{"formula": "Pt2Fe5Pd", "sg": "Imm2, #44", "xc": "SevenNet-0 (machine-learned potential)", "bulk elastic modulus [GPa]": 208}
{"formula": "CaMgV4O10", "sg": "Amm2, #38", "xc": "DFT-PBEsol", "maximum site-projected spin moment [μB]": 0.748}
{"formula": "sigma-phase Ta2Al", "case": "+3.6% isotropic strain within the (110) plane", "xc": "PET-OMAD-S (machine-learned potential)", "E_strained − E_unstrained [meV/atom]": 40.41, "mean in-plane stress (negative in compression) [GPa]": 10.14}
{"formula": "SiW2AlC2", "sg": "P63/mmc, #194", "xc": "DFT-PBEsol", "density of states within about 0.4 eV of the Fermi energy [states/eV per atom]": 0.409}